Simulation summary

Task: estimate the DFT (r2SCAN) result for TbThSe2 (space group R-3m).
Answer: logarithmic mean energy of the phonons that couple in r2SCAN 5.0 meV, London penetration depth without defects in r2SCAN 51 nm, coherence length without defects in r2SCAN 143 nm, spread of the superconducting gap over the Fermi surface in r2SCAN 86 % and product of λ and the phonons' mean square energy in r2SCAN 67 meV²

Task: estimate the DFT (r2SCAN) result for ZrTaB4 (space group P6/mmm).
Answer: logarithmic mean energy of the phonons that couple in r2SCAN 36.0 meV, London penetration depth without defects in r2SCAN 32 nm, coherence length without defects in r2SCAN 1904 nm and product of λ and the phonons' mean square energy in r2SCAN 1066 meV²

Task: estimate the DFT (r2SCAN) result for Mo5GeB2 (space group I4/mcm).
Answer: logarithmic mean energy of the phonons that couple in r2SCAN 20.6 meV, London penetration depth without defects 55 nm, coherence length without defects in r2SCAN 39 nm, spread of the superconducting gap over the Fermi surface in r2SCAN 33 % and product of λ and the phonons' mean square energy in r2SCAN 534 meV²

Task: estimate the DFT (r2SCAN) result for PdAu3Sb4 (space group P-3m1).
Answer: logarithmic mean energy of the phonons that couple in r2SCAN 7.2 meV, London penetration depth without defects in r2SCAN 45 nm, coherence length without defects in r2SCAN 649 nm, spread of the superconducting gap over the Fermi surface in r2SCAN 31 % and product of λ and the phonons' mean square energy in r2SCAN 51 meV²

Q: What does DFT (r2SCAN) give for ScMgB4 (space group Pmma)?
A: The logarithmic mean energy of the phonons that couple in r2SCAN is 58.3 meV and the product of λ and the phonons' mean square energy in r2SCAN is 1138 meV².

Task: estimate the DFT (r2SCAN) result for B1 ZrN.
Answer: logarithmic mean energy of the phonons that couple in r2SCAN 29.4 meV, London penetration depth without defects in r2SCAN 30 nm, coherence length without defects in r2SCAN 56 nm, spread of the superconducting gap over the Fermi surface in r2SCAN 46 % and product of λ and the phonons' mean square energy in r2SCAN 1221 meV²

Task: estimate the DFT (r2SCAN) result for WIrPt (space group Imm2).
Answer: logarithmic mean energy of the phonons that couple in r2SCAN 14.6 meV, London penetration depth without defects in r2SCAN 38 nm, coherence length without defects in r2SCAN 516 nm, spread of the superconducting gap over the Fermi surface in r2SCAN 85 % and product of λ and the phonons' mean square energy in r2SCAN 124 meV²

Q: What does DFT (r2SCAN) give for ZrIn2 (space group I41/amd)?
A: The logarithmic mean energy of the phonons that couple in r2SCAN is 13.9 meV and the product of λ and the phonons' mean square energy in r2SCAN is 59 meV².

Q: What does DFT (r2SCAN) give for Nb6GaAs (space group Pm-3)?
A: The logarithmic mean energy of the phonons that couple in r2SCAN is 17.2 meV, the London penetration depth without defects in r2SCAN is 85 nm, the coherence length without defects in r2SCAN is 5 nm, the spread of the superconducting gap over the Fermi surface in r2SCAN is 33 %, the product of λ and the phonons' mean square energy in r2SCAN is 573 meV² and the thermodynamic critical field at 0 K is 570 mT.

Q: What does DFT (r2SCAN) give for CsHo2Te3 (space group R3m)?
A: The logarithmic mean energy of the phonons that couple in r2SCAN is 8.7 meV and the product of λ and the phonons' mean square energy in r2SCAN is 35 meV².

Q: What does DFT (r2SCAN) give for Mg2AgB3 (space group Cmcm)?
A: The logarithmic mean energy of the phonons that couple in r2SCAN is 39.5 meV, the London penetration depth without defects in r2SCAN is 43 nm, the coherence length without defects in r2SCAN is 1182 nm, the spread of the superconducting gap over the Fermi surface in r2SCAN is 114 % and the product of λ and the phonons' mean square energy in r2SCAN is 1314 meV².

Task: estimate the DFT (r2SCAN) result for NbV2Si (space group P42/mmc).
Answer: logarithmic mean energy of the phonons that couple in r2SCAN 20.6 meV, London penetration depth without defects in r2SCAN 85 nm, coherence length without defects in r2SCAN 8 nm, spread of the superconducting gap over the Fermi surface in r2SCAN 34 % and product of λ and the phonons' mean square energy in r2SCAN 585 meV²

Task: estimate the DFT (r2SCAN) result for Nb3As2Te2 (space group R3m).
Answer: logarithmic mean energy of the phonons that couple in r2SCAN 14.6 meV, London penetration depth without defects in r2SCAN 119 nm, coherence length without defects in r2SCAN 82 nm, spread of the superconducting gap over the Fermi surface in r2SCAN 65 % and product of λ and the phonons' mean square energy in r2SCAN 199 meV²

Q: What does DFT (r2SCAN) give for Nb6MoB8C3 (space group P-3m1)?
A: The logarithmic mean energy of the phonons that couple in r2SCAN is 26.6 meV, the London penetration depth without defects in r2SCAN is 63 nm, the coherence length without defects in r2SCAN is 42 nm, the spread of the superconducting gap over the Fermi surface in r2SCAN is 39 %, the product of λ and the phonons' mean square energy in r2SCAN is 1114 meV² and the thermodynamic critical field at 0 K is 96 mT.

Task: estimate the DFT (r2SCAN) result for rock-salt ScS (space group Fm-3m).
Answer: logarithmic mean energy of the phonons that couple in r2SCAN 16.0 meV, London penetration depth without defects in r2SCAN 40 nm, coherence length without defects in r2SCAN 62 nm, spread of the superconducting gap over the Fermi surface in r2SCAN 54 %, product of λ and the phonons' mean square energy in r2SCAN 327 meV² and depairing current density without defects 99 MA/cm²

Q: What does DFT (r2SCAN) give for Zr2H3Se (space group P-3m1)?
A: The logarithmic mean energy of the phonons that couple in r2SCAN is 19.7 meV and the product of λ and the phonons' mean square energy in r2SCAN is 1154 meV².

Q: What does DFT (r2SCAN) give for LaZn2Si2 (space group I4/mmm)?
A: The logarithmic mean energy of the phonons that couple in r2SCAN is 15.1 meV, the London penetration depth without defects is 46 nm, the coherence length without defects in r2SCAN is 631 nm, the spread of the superconducting gap over the Fermi surface in r2SCAN is 64 % and the product of λ and the phonons' mean square energy in r2SCAN is 223 meV².

Task: estimate the DFT (r2SCAN) result for HfTiPt6 (space group P63/mmc).
Answer: logarithmic mean energy of the phonons that couple in r2SCAN 13.8 meV and product of λ and the phonons' mean square energy 18 meV²

Q: What does DFT (r2SCAN) give for Mo3C2 (space group C2/m)?
A: The logarithmic mean energy of the phonons that couple in r2SCAN is 19.1 meV, the London penetration depth without defects in r2SCAN is 80 nm, the coherence length without defects in r2SCAN is 8 nm, the spread of the superconducting gap over the Fermi surface in r2SCAN is 30 % and the product of λ and the phonons' mean square energy in r2SCAN is 1091 meV².

Q: What does DFT (r2SCAN) give for Hf2ZrTiN4 (space group R-3m)?
A: The logarithmic mean energy of the phonons that couple in r2SCAN is 26.1 meV, the London penetration depth without defects is 42 nm, the coherence length without defects in r2SCAN is 46 nm, the spread of the superconducting gap over the Fermi surface in r2SCAN is 40 % and the product of λ and the phonons' mean square energy in r2SCAN is 1094 meV².

Task: estimate the DFT (r2SCAN) result for MgW2C3 (space group P63/mmc).
Answer: logarithmic mean energy of the phonons that couple in r2SCAN 27.5 meV, London penetration depth without defects in r2SCAN 66 nm, coherence length without defects in r2SCAN 18 nm, spread of the superconducting gap over the Fermi surface in r2SCAN 29 % and product of λ and the phonons' mean square energy in r2SCAN 1646 meV²

Task: estimate the DFT (r2SCAN) result for rock salt TiN (space group Fm-3m).
Answer: logarithmic mean energy of the phonons that couple in r2SCAN 33.6 meV, London penetration depth without defects in r2SCAN 33 nm, coherence length without defects in r2SCAN 49 nm, spread of the superconducting gap over the Fermi surface in r2SCAN 36 % and product of λ and the phonons' mean square energy in r2SCAN 1271 meV²

Q: What does DFT (r2SCAN) give for MnP-type WP?
A: The logarithmic mean energy of the phonons that couple in r2SCAN is 19.2 meV, the London penetration depth without defects in r2SCAN is 65 nm, the coherence length without defects in r2SCAN is 344 nm, the spread of the superconducting gap over the Fermi surface in r2SCAN is 41 % and the product of λ and the phonons' mean square energy in r2SCAN is 294 meV².

Q: What does DFT (r2SCAN) give for Cu4Ga3Ge (space group R3)?
A: The logarithmic mean energy of the phonons that couple in r2SCAN is 9.2 meV, the London penetration depth without defects in r2SCAN is 45 nm, the coherence length without defects in r2SCAN is 215 nm, the spread of the superconducting gap over the Fermi surface in r2SCAN is 34 % and the product of λ and the phonons' mean square energy in r2SCAN is 108 meV².

Q: What does DFT (r2SCAN) give for Zr2Nb3In (space group P4/mmm)?
A: The logarithmic mean energy of the phonons that couple in r2SCAN is 11.7 meV, the London penetration depth without defects in r2SCAN is 57 nm, the coherence length without defects in r2SCAN is 22 nm, the spread of the superconducting gap over the Fermi surface in r2SCAN is 33 % and the product of λ and the phonons' mean square energy in r2SCAN is 254 meV².

Task: estimate the DFT (r2SCAN) result for BiTh3Te2 (space group P-3m1).
Answer: logarithmic mean energy of the phonons that couple in r2SCAN 10.5 meV and product of λ and the phonons' mean square energy in r2SCAN 27 meV²

Q: What does DFT (r2SCAN) give for Sc3Zr5N8 (space group R-3m)?
A: The logarithmic mean energy of the phonons that couple in r2SCAN is 32.0 meV, the London penetration depth without defects in r2SCAN is 45 nm, the coherence length without defects in r2SCAN is 91 nm, the spread of the superconducting gap over the Fermi surface in r2SCAN is 59 % and the product of λ and the phonons' mean square energy in r2SCAN is 1073 meV².

Task: estimate the DFT (r2SCAN) result for Sc6O5N (space group P-3m1).
Answer: logarithmic mean energy of the phonons that couple in r2SCAN 18.5 meV, London penetration depth without defects 52 nm, coherence length without defects in r2SCAN 27 nm, spread of the superconducting gap over the Fermi surface in r2SCAN 57 % and product of λ and the phonons' mean square energy in r2SCAN 819 meV²

Q: What does DFT (r2SCAN) give for TaNb4Cd5 (space group Amm2)?
A: The logarithmic mean energy of the phonons that couple in r2SCAN is 11.9 meV, the London penetration depth without defects in r2SCAN is 59 nm, the coherence length without defects in r2SCAN is 68 nm, the spread of the superconducting gap over the Fermi surface in r2SCAN is 81 %, the product of λ and the phonons' mean square energy in r2SCAN is 188 meV² and the depairing current density without defects is 43 MA/cm².

Task: estimate the DFT (r2SCAN) result for Tm4S3 (space group R-3m).
Answer: logarithmic mean energy of the phonons that couple in r2SCAN 12.1 meV, London penetration depth without defects in r2SCAN 88 nm, coherence length without defects in r2SCAN 1923 nm and product of λ and the phonons' mean square energy in r2SCAN 121 meV²

Q: What does DFT (r2SCAN) give for HfTi3TaN5 (space group Cm)?
A: The logarithmic mean energy of the phonons that couple in r2SCAN is 21.5 meV, the London penetration depth without defects is 45 nm, the coherence length without defects in r2SCAN is 31 nm, the spread of the superconducting gap over the Fermi surface in r2SCAN is 92 % and the product of λ and the phonons' mean square energy in r2SCAN is 965 meV².

Task: estimate the DFT (r2SCAN) result for YPt2B2C (space group I4/mmm).
Answer: logarithmic mean energy of the phonons that couple in r2SCAN 19.1 meV, London penetration depth without defects in r2SCAN 57 nm, coherence length without defects in r2SCAN 16 nm, spread of the superconducting gap over the Fermi surface in r2SCAN 53 % and product of λ and the phonons' mean square energy in r2SCAN 1761 meV²